DFT results

crystal & case & functional & remark & result \\
\hline
H/Ru(10-10) & the most weakly bound atom of an adsorbed layer of 14.4 H atoms/nm² (10 per cell), with the others left on the surface, most stable site & rev-vdW-DF2 & - & height of the hydrogen atom over the uppermost atoms of the pristine surface 0.86 Å; d$_{min}$(H–Ru) 1.86 Å; distance from the H atom to its nearest H neighbor 2.05 Å; distance from H to its nearest H neighbor in the adlayer 2.05 Å; Bader effective charge of H -0.18 e \\
gaseous MoCl2F2 & - & ωB97M-V//ωB97X-D3(BJ) & - & GS spin multiplicity 3 \\
In-Ga-O in the amorphous phase (In:Ga at. ratio 1:1) & In atom (bonded to 6 O at 2.08 to 2.39 Å), defect-free, quenched sample 8 & LAK on r2SCAN geometries & such values missed their lab check, which had only other elements; a learned potential made the glass & ¹¹⁵In nuclear quadrupole coupling constant (C_Q) 258 MHz \\
(100) silicon with a 2×1 dimer reconstruction and every dimer atom singly H-terminated & etch step H2O2(g) → H2O (near the surface, with no covalent bond to it) + O (on the site's neighbour Si and a further Si), with the surface's Si-Si parted (the first reaction of H2O2 near the Si-Si back bond of (*Si)2(*SiH)SiH; biaxially strained by -2%), 1.14 nm² cell & r2SCAN+rVV10 & a structure isn't fully relaxed & ZPE correction to ΔE$_{rxn}$ (product relative to separated reactants) -0.02 eV \\